* GaBPSb (P3m1), -4.5% uniaxial strain along [0001]: PBEsol (remark: doubtful) uniaxial normal stress (compression negative) -11.51 GPa